Calculated properties

We ran r2SCAN+rVV10 on a loss peak (mostly the symmetric C-H stretch of CH3 bonded to Ga) in the infrared difference spectrum (after less before, reacting groups only, field normal to the surface, 20 cm-1 line width) of the step O-GaMe2* + H2O → O-GaMe(OH)* + CH4 (earlier: GaMe3 binds at O-H and loses Me as CH4) on a-InGaZnO4 (6.9 OH/nm²) (cell area 1.2 nm²) (remark: not checked against measurements; one small patch, and a learned potential made the glass; the product may have lower forms) and found that its infrared intensity lost (per cell, as that of one line of the same height) is 3.3 km/mol.
When a loss peak (mostly the bend of OH bonded to Hf and Si) in the infrared difference spectrum (after less before, reacting groups only, field normal to the surface, 20 cm-1 line width) of the step O-HfCl3* + MeOH → O-HfCl2(OMe)* + HCl (earlier: HfCl4 binds at O-H and loses Cl as HCl) on α-cristobalite SiO2(101) with 4.9 single silanols per nm² (1.6 nm² cell) is calculated with r2SCAN+rVV10 (remark: not checked against measurements; the product may have lower forms), the infrared intensity lost (per cell, as that of one line of the same height) is 89 km/mol.